DFT results

At the r2SCAN level, Lu2NbVO8 (C2) (remark: doubtful) shows a hole mass (harmonic mean over directions) of 2.142 m_e.
According to rVV10, an arsenic dopant on a selenium site (site 1 of 2) in monoclinic CuSe2Br (P21/c) (substituted fraction x = 1/16) has a calculated widest gap near the Fermi level of 0.420 eV and a calculated gap between filled and empty levels of 0.024 eV.
According to r²SCAN+SOC, neutral antisite scandium on the zinc sublattice in tetragonal Sc5Pd4Zn (P4/mmm) (40-atom simulation cell) has a density of states within about 0.4 eV of the Fermi level of 0.786 states/eV per atom.
At the r2SCAN level, Pd substituting for Ni (site 1 of 3) in Ni3Fe (P4/nmm) (16.7% Pd) shows a density of states within about 0.4 eV of the Fermi level of 1.042 states/eV per atom, a spin polarisation near the Fermi level of -71.07 %, a net spin moment of the cell of 9.708 μB and a largest spin moment on one atom of 2.951 μB.
At the HSE06 level, the (110) surface of cubic RhNiCuZn (F-43m) (8.2 Å thick film) shows a density of states within about 0.2 eV of the Fermi level of 0.210 states/eV per atom, a spin polarisation near the Fermi level of -14.67 % and a largest spin moment on one atom of 1.049 μB.
At the SevenNet-l3i5 (machine-learned potential) level, orthorhombic SrAuP (Cmc21) (remark: without LO-TO splitting) shows a highest zone-center phonon of 295 cm-1.
At the PET-OMat-S (machine-learned potential) level, orthorhombic ZrNbFe2As2 (Pmn21) shows an elastic Debye temperature of 432.4 K.
At the r²SCAN+rVV10 level, tetragonal RuNi4Ga5 (P4/mmm) shows a volume of 12.2 Å³/atom.
According to HSE06, the (100) surface of tetragonal Cd5OS4 (I-4m2) (4.1 Å thick film) (remark: doubtful: the cells may differ in a second way, such as a distortion that only some of them made, so their differences needn't come from the stated change) has a surface energy of 0.33 J/m2.
According to PBEsol, the (100) surface of tetragonal SrPtAl2Si (I4mm) (10.5 Å thick film) has a calculated band gap of 0.00 eV.
At the HSE06 level, orthorhombic BaSr5TiO8 (Immm) (far configuration) shows a calculated widest gap near the Fermi level of 4.217 eV, a calculated gap between filled and empty levels of 4.217 eV and an interaction energy of the pair (negative for attraction) of -0.054 eV.
According to HSE06, a neutral La vacancy in LaIr3Pt2 (P6/mmm) (36-atom cell) has a density of states within about 0.4 eV of the Fermi level of 0.574 states/eV per atom.
At the PBEsol level, orthorhombic Sc5AgSe4S4 (Imm2) shows a calculated band gap of 1.14 eV.
At the HSE06 level, the (010) surface of RbGeF2Cl (P21/m) (18.0 Å film) shows an electron affinity of 1.92 eV.
According to HSE06, the (100) surface of tetragonal SrCuSF (P4/nmm) (17.5 Å thick film) has a surface energy of 0.63 J/m2.
According to HSE06, the (101) surface of tetragonal NiCu4Al5 (P4/mmm) (11.6 Å thick film) has a work function of 4.43 eV.
According to r2SCAN, cubic Fe7InCN (F-43m) has a bulk modulus of 183 GPa.
According to AM05, RhPtPd6 (P4/mmm) has a density of states within about 0.4 eV of the Fermi level of 1.702 states/eV per atom.
At the LDA level, the (11-20) surface of MgS2 (R-3m) (5.9 Å film) shows an ionization potential of 4.79 eV.
According to PET-OMAD-S (machine-learned potential), a neutral vacancy on the boron sublattice (next to 1 B) in orthorhombic W3RhB3 (Cmcm) (pure-element reservoirs, 42-atom supercell) has a formation energy of 1.17 eV.
According to LDA, the (11-20) surface of rhombohedral SrNbO3 (R-3c) (11.4 Å thick film) has a density of states within about 0.2 eV of the Fermi level of 0.345 states/eV per atom.
At the PBEsol level, orthorhombic V3Ir2 (Fmmm) shows a density of states within about 0.4 eV of the Fermi level of 0.885 states/eV per atom.
At the HSE06 level, a (001)-oriented film of La2SnO (thickness ≈ 9 Å, indices referred to the ordered cell) shows a density of states within about 0.2 eV of the Fermi level of 0.168 states/eV per atom.
At the r2SCAN level, neutral antisite bromine on the palladium sublattice in tetragonal K5PdO2Br (P4/mmm) (36-atom simulation cell) shows a net spin moment of the cell of 1 μB and a largest spin moment on one atom of 0.011 μB.